{"formula": "InGa3AlPAs4", "sg": "Cm", "xc": "LDA", "remark": "doubtful: it includes the strain energy of another functional's geometry", "energy of mixing from Ga4AlPAs4 and In4AlPAs4 in the Imm2 structure [meV/atom]": 7.25}